* Heusler Ni2FeSn: r2SCAN meta-GGA total magnetic moment per atom 0.00 Bohr magnetons per atom
* CaRu2O5 [P42/mnm, #136]: HSE06 hybrid DFT total magnetic moment per atom 0.00 Bohr magnetons per atom